Simulation summary

| formula | case | method | quadrupole coupling eQVzz/h of ⁷³Ge [MHz] | net spin on the atom (in its Voronoi cell) [electrons] |
|---|---|---|---|---|
| argutite (GeO2) | Ge-site As paired with a vacant Ge site, charge -2, spin 1/2, about C1 symmetry, nucleus: Ge with 6 O at 1.87 to 1.92 Å, 1.92 Å from the atom with the most spin | PBEsol on HSE06 geometries | 9.73 | -0.006 |